HSE run on monoclinic AgNiCoO4 (space group P2/m) finished: computed band gap = 1.51 eV
r²SCAN run on Li7CN2 (space group P4/mmm) finished: energy of formation = -0.23 eV per atom
derived from AMSET without the carriers' screening of phonons (r2SCAN's bands fitted to HSE06's, with spin-orbit coupling), and from the phonons' Boltzmann equation (r2SCAN+rVV10) run on hexagonal MgPo (space group P63mc) finished: peak figure of merit with electrons at 900 K for the lattice scaled from 300 K = 0.28
HSE run on orthorhombic NaSiB6 (space group Cmce) finished: computed least direct gap = 3.22 eV